orthorhombic V11Co (space group #71)
functional: LDA
D(E) averaged from about 0.4 eV below to about 0.4 eV above E_F: 1.290 states/eV per atom

tetragonal URuGa5 (space group #123)
functional: HSE06
remark: not the ground state
calculated bandgap: 0.00 eV

orthorhombic MgCd3Ga5 (space group #42), +1.2% shear deformation between [100] and [001]
functional: PET-OMat-S (machine-learned potential)
E_strained − E_unstrained: 0.076 meV per atom
shear component of the stress tensor: 0.087 GPa

tetragonal CuAlOTe (space group #129)
functional: HSE06
D(E) averaged from about 0.2 eV below to about 0.2 eV above E_F: 0.238 states/eV per atom

IrNi3Ge2Si2 (space group Amm2)
functional: rMS-RPBEl
remark: doubtful: it includes the strain energy of another functional's geometry
enthalpy of formation: -0.34 eV atom⁻¹

monoclinic HfVCo2B6 (space group #12)
functional: r2SCAN+rVV10
D(E) averaged from about 0.4 eV below to about 0.4 eV above E_F: 0.283 states/eV per atom

Sn2TiO4 (space group P42/mbc), +1.5% uniaxial strain along [110]
functional: r2SCAN
harmonic mean of the directional hole effective masses: 0.902 m0
E_strained − E_unstrained: 1.067 meV per atom
axial stress under uniaxial loading (tensile positive): 1.709 GPa

monoclinic Ga4NAs3 (space group #8)
functional: MACE-MPA-0 (machine-learned potential)
average volume per atom: 20.3 Å3/atom

cubic LaNi4Ag (space group #216)
functional: PBEsol
Poisson's ratio from the Hill-averaged bulk and shear moduli: 0.334
speed of sound (longitudinal, polycrystalline): 4.773 km/s
v_t (polycrystal): 2.384 km/s
Debye characteristic temperature from elastic data: 327.6 K

cubic VMnFeMg (space group #216)
functional: PBEsol
remark: doubtful
calculated bandgap: 0.00 eV

monoclinic Sn2GeCdSe4 (space group #6)
functional: LDA
remark: doubtful: it includes the strain energy of another functional's geometry
enthalpy of formation: -0.35 eV atom⁻¹

Cd5S3Te2 (space group Imm2), +0.75% biaxial strain in the (010) plane
functional: r2SCAN
E_strained − E_unstrained: 0.608 meV per atom
mean biaxial stress (tension positive): 0.589 GPa